Simulation summary

PBEsol ΔSCF on r2SCAN+rVV10 geometries run on pristine (001) facet of m-ZrO2, surface Zr atom (bonded to 6 O, and to Cl of the adsorbate; 1.1 Å below the adsorbate-free surface's top heavy atom) beside reacted SiMe3Cl (split into C3H9Si (on O) and Cl (on Zr)), surface coverage 0.93 nm⁻² (remark: its lab check passed, but had no case like this; the surface is metastable, as it has a lower form; other products may be lower; less sure for a transition metal in a compound) finished: core-level Zr 3d5/2 binding-energy shift (relative to the substrate's own line) = -0.12 eV